Calculations on v$_{\mathrm{Si}}$–O$_{\mathrm{C}}$ in 4H-silicon carbide (P6$_3$mc) (hk configuration, C(h) and Si(k) sites, total magnetic moment 1 μ_B for q = +1 and 2 μ_B for q = 0) with r2SCAN + one-dimensional multiphonon theory with HSE06 coupling (remark: may be a broken-symmetry spin state; other routes probably dominate; such values missed their lab check badly, and real capture can be far faster) yield a direct multiphonon capture cross-section at 300 K (hole capture at charge 0) of 1.2e-17 cm². Calculations on interstitial O in alpha-Al2O3 (R-3c) (net spin 0 μB at charge 0 and 1 μB at charge -1) with HSE06 + one-dimensional multiphonon theory (remark: one charge is never the lowest (negative U); from an extrapolated curve; other routes probably dominate; such values missed their lab check badly, and real capture can be far faster) yield a direct multiphonon capture cross-section at 300 K (electron capture at charge 0) of 6.8e-20 cm², a direct multiphonon capture cross-section at 150 K (electron capture at charge 0) of 7.4e-20 cm², a direct multiphonon capture cross-section at 450 K (electron capture at charge 0) of 7.2e-20 cm², a direct multiphonon capture coefficient at 300 K (electron capture at charge 0) of 1.3e-12 cm³/s and an activation energy of the capture cross-section near 300 K (electron capture at charge 0) of 0.00 eV. Calculations on Mn on Ga's site next to a vacancy of Ga in wurtzite GaN (P63mc) (net spin 5 μB at charge 0 and 4 μB at charge -1) with HISS + one-dimensional multiphonon theory with HSE06 coupling (remark: the spin is unsure; from an extrapolated curve; other routes probably dominate; such values missed their lab check badly, and real capture can be far faster) yield a direct multiphonon capture cross-section at 300 K (hole capture at charge -1) of 1.7e-18 cm². With HISS + one-dimensional multiphonon theory with HSE06 coupling, we obtain for the point defect C$_{\mathrm{O}}$ in baddeleyite-type hafnia (3-coordinate O site, mean O–Hf bond length 2.08 Å, spin-only moments 0 μB (charge +2) and 1 μB (charge +1), charge +2 in a higher-lying local minimum) (remark: one charge is never the lowest (negative U); the spin is unsure; a lower electronic state was found; other routes probably dominate; such values missed their lab check badly, and real capture can be far faster) a direct multiphonon capture cross-section at 300 K (electron capture at charge +2) of 8.7e-22 cm². Calculations on Cl$_{\mathrm{i}}$–S$_{\mathrm{Si}}$ in silicon-I (overall spin moment 0 μB when the defect charge is +1, 1 μB when it is 0) with HISS + one-dimensional multiphonon theory with HSE06 coupling (remark: it has rearranged away from the named sites; one vibration describes it poorly; from an extrapolated curve; such values missed their lab check badly, and real capture can be far faster) yield a direct multiphonon capture cross-section at 300 K (electron capture at charge +1) of 9e-14 cm². Calculations on the point defect v$_{\mathrm{O}}$ in monoclinic IGZO (InGaZnO$_4$) (P2/m) (cation-ordered model, O sublattice site surrounded by 3 In + 1 Zn at 2.12 Å on average, spin moment 1 μB at charge +1 and 0 μB at charge 0, higher-energy local minimum at charge 0) with HSE06 + one-dimensional multiphonon theory (remark: one charge is never the lowest (negative U); one vibration describes it poorly; depends on where the coupling is taken; such values missed their lab check badly, and real capture can be far faster) yield a direct multiphonon capture cross-section at 300 K (hole capture at charge 0) of 6.1e-23 cm², a direct multiphonon capture cross-section at 150 K (hole capture at charge 0) of 5.1e-24 cm², a direct multiphonon capture cross-section at 450 K (hole capture at charge 0) of 4.6e-22 cm², a direct multiphonon capture coefficient at 300 K (hole capture at charge 0) of 5e-16 cm³/s and an activation energy of the capture cross-section near 300 K (hole capture at charge 0) of 0.12 eV. Calculations on the point defect Mn$_{\mathrm{Si}}$ in beta-silicon nitride (overall spin moment 2 μB when the defect charge is +1, 3 μB when it is 0) with HISS + one-dimensional multiphonon theory with HSE06 coupling (remark: such values missed their lab check badly, and real capture can be far faster) yield a direct multiphonon capture cross-section at 300 K (hole capture at charge 0) of 5.7e-15 cm². Calculations on the point defect Br$_{\mathrm{O}}$ in low quartz (silica) (overall spin moment 0 μB when the defect charge is +1, 1 μB when it is 0) with HSE06 + one-dimensional multiphonon theory (remark: one vibration describes it poorly; from an extrapolated curve; other routes probably dominate; near or past the s-wave limit, so it only shows fast capture; such values missed their lab check badly, and real capture can be far faster) yield a direct multiphonon capture cross-section at 300 K (electron capture at charge +1) of 3.2e-17 cm², a direct multiphonon capture cross-section at 150 K (electron capture at charge +1) of 1.8e-19 cm², a direct multiphonon capture cross-section at 450 K (electron capture at charge +1) of 5e-16 cm², a direct multiphonon capture coefficient at 300 K (electron capture at charge +1) of 5.4e-10 cm³/s and an activation energy of the capture cross-section near 300 K (electron capture at charge +1) of 0.20 eV.